DFT results

According to mBEEF, cubic Co5Hf [F-43m] has a magnetization M of 1.21 Bohr magnetons per atom.